DFT results

scandium orthoniobate (Cmmm) | MACE-MPA-0+D3(BJ) (machine-learned potential) | volume: 12 Å³ per atom
InGaSe2, two-dimensional crystal | GLLB-SC | calculated smallest direct gap: 2.615 eV